First-principles data

In2Al4N3P3 in P3m1, Fe substituting for Al (site 4 of 4), 1 in 12; PBEsol (remark: doubtful: the moment doesn't fit the electron count, so bands are partly filled on this k-mesh); total magnetization of the cell 3.155 Bohr magnetons; largest single-site spin moment (m<sub>max</sub>) 2.264 Bohr magnetons
Hf2PtSe3Te3, neutral Hf vacancy (next to 3 Se and 3 Te) in a sheet, 27-atom cell, from the pure elements; r²SCAN+SOC (remark: doubtful: it includes the strain energy of another functional's geometry); formation energy E<sub>f</sub> 5.70 eV
CuInGeO4 in Cc, Cr substituting for Ge, 1 in 4; vdW-DF2; total magnetization of the cell 2 Bohr magnetons
MgZn3SSe3 in Cm, neutral Mg-on-Zn antisite (site 1 of 3), 32-atom cell, from the pure elements; TM (remark: doubtful: it includes the strain energy of another functional's geometry); formation energy E<sub>f</sub> -1.29 eV
PdNiSn<sub>2</sub> in No. 164, (10-10) surface plane, 3.5 Å thick film; AM05; mean density of states in a window of roughly ±0.2 eV centred on E<sub>F</sub> 0.704 states/eV per atom
SrPS<sub>4</sub> in No. 2; HSE06; mean atomic volume 26.8 Å³ per atom
MgYRh in No. 189, (10-10) surface plane, 12.5 Å thick film; r2SCAN; mean density of states in a window of roughly ±0.2 eV centred on E<sub>F</sub> 0.424 states/eV per atom
Ti<sub>3</sub>Pd<sub>4</sub> in No. 139; MEAM (force field) (remark: doubtful: the cell is unstable against strain in DFT); Voigt–Reuss–Hill shear modulus 51.71 GPa; Young's modulus (Voigt–Reuss–Hill average) 139.9 GPa; elastic modulus C<sub>11</sub> 177.8 GPa; elastic modulus C<sub>12</sub> 146.8 GPa; elastic modulus C<sub>13</sub> 136.1 GPa; elastic modulus C<sub>33</sub> 235.0 GPa
Ag<sub>2</sub>HgGeSSe<sub>3</sub> in No. 8, (010) surface plane, 4.1 Å thick film; WC (remark: doubtful: it includes the strain energy of another functional's geometry); surface energy γ 0.46 J m⁻²
Cd<sub>3</sub>Zn<sub>2</sub>SeTe<sub>4</sub> in No. 119, (100) surface plane, 8.8 Å thick film; r2SCAN; surface energy γ 0.26 J m⁻²
Ca<sub>4</sub>N<sub>2</sub>ClI in No. 166, C<sub>N</sub>, 1 of 8 replaced; r²SCAN+D3(BJ); ΔE<sub>sub</sub> 4.08 eV
strontium tin oxide (SrSnO<sub>3</sub>) in No. 74, S<sub>O</sub> (3-fold site), doped with 16.7% sulfur; HSE06; unit-cell parameter a 5.729 Å; lattice constant b 8.910 Å; cell length c 5.806 Å; average nearest-neighbor distance at the 2-coordinate dopant site 2.479 Å; relative change in mean atomic volume 12.28 %
Ti<sub>3</sub>Mo<sub>3</sub>Ge<sub>2</sub>Si in No. 189, (10-10) surface plane, 18.1 Å thick film; HSE06; mean density of states in a window of roughly ±0.2 eV centred on E<sub>F</sub> 0.481 states/eV per atom
TaNbWSi6 in Fmm2, (110) surface, 8.0 Å film; HSE06; workfunction 4.80 eV
RuNi<sub>5</sub> in No. 59, (010) surface plane, 7.5 Å thick film; r²SCAN+rVV10; calculated VBM–CBM gap 0.00 eV
NiCu, thin (001)-oriented layer, ≈12 Å thick, Cu → Mn substitution at the outermost Cu sites; mBEEF; mean density of states in a window of roughly ±0.2 eV centred on E<sub>F</sub> 0.683 states/eV per atom; near-E<sub>F</sub> spin polarization -49.76 %; largest single-site spin moment (m<sub>max</sub>) 4.097 Bohr magnetons